Computed values

When an In atom (bonded to 4 O; 3.15 Å from the defect) at an O vacancy holding one H (charge -1; as H on metal; the missing O was bonded to 2 In, 1 Ga and 1 Zn; nearest metals In at 1.9 Å, Ga at 1.9 Å, Zn at 2.0 Å, In at 2.7 Å and Ga at 3.6 Å) in a-InGaZnO₄ model prepared by cooling at 270 K/ps is calculated with LAK on r2SCAN geometries (remark: such values missed their lab check, which had only other elements; a learned potential made the glass; it may ionize in a larger cell; metals trap two of the electrons, and in HSE06 such forms are almost never as stable as charge +1), the ¹¹⁵In quadrupole coupling C_Q (eQV_zz/h) is 119 MHz.
We ran transition-state theory on ωB97M-V//r2SCAN+rVV10 on iodoethane adsorbed on methyl-functionalized amorphous SiO₂ (model of SiOCH) with 2.8 Si-CH₃/nm² and 1.4 OH/nm² (in-plane cell area 1.45 nm², pressure of the gas 10 Pa) (remark: not checked against measurements; one patch of a glass that a learned potential made; the slab may have a lower form) and found that its log10 of the equilibrium fractional coverage of the molecular (non-dissociated) precursor state at 250 °C, ignoring its reactions is -7.8.
We ran optB88-vdW//rev-vdW-DF2 on Ru(cymene)(tmm) adsorbed on Ru(0001) precovered with 5.0 H per nm² (1.59 nm² cell, cymene: p-cymene, tmm: trimethylenemethane) (remark: the same calculation in rev-vdW-DF2 missed its lab check on clean surfaces; the search may have missed a lower arrangement of the layer) and found that its binding energy to the surface (negative if bound) is -1.60 eV and its shift in adsorption energy vs. the clean surface (positive if weaker) is 0.13 eV.